First-principles data

crystal & space group & system & theory & result \\
\hline
Au$_{3}$Ag$_{4}$Zn$_{2}$In$_{3}$ & P3m1, no. 156 & - & HSE & volume 19.0 Å3/atom \\
Au$_{2}$CuPbSe$_{4}$ & I-42m, no. 121 & - & PET-OMat-S (machine-learned potential) & lowest zone-center optical phonon frequency (negative if imaginary) 19.43 cm⁻¹ \\
TiMo$_{3}$SSe$_{7}$ & Pm, no. 6 & - & rev-vdW-DF2 & volume 20.4 Å3/atom \\
Cd$_{3}$Hg$_{2}$Se$_{3}$TeS & Cm, no. 8 & - & HSE & average distance from the Hg site to its 4 nearest neighbors 2.668 Å \\
HfZr$_{2}$Pt$_{4}$Bi$_{4}$ & I-42m, no. 121 & - & HSE & volume 24.2 Å3/atom \\
GaAlPAs & Pmm2 & +2.25% biaxial strain in the (100) plane & GW (G₀W₀@r2SCAN) & calculated smallest direct gap 2.175 eV \\
Y2Ni3 & Cmce & - & r²SCAN & Θ$_{D}$ (elastic) 257.9 K \\
SrBi$_{2}$O$_{4}$ & C2/m, no. 12 & pressurized to 2 GPa & rev-vdW-DF2 & electron effective mass m* 0.45 m₀ \\